DFT results

With r2SCAN, we obtain for Zr8Al2C3N3 (P-3m1) an electric field gradient Vzz at Al of -5.07 ×10²¹ V/m², an electric field gradient asymmetry η at the aluminum nucleus of 0.00, a size of the Al NMR quadrupolar coupling CQ of 18.0 MHz and a maximum aluminum nuclear quadrupole resonance (NQR) frequency of 5.39 MHz.